Calculated properties

According to r²SCAN, tungsten (W) in Im-3m (sheared along [100] on (001), cell otherwise free to relax) has an interatomic distance of the W-W neighbours stretched most by the load at 28% strain in shear of 3.107 Å.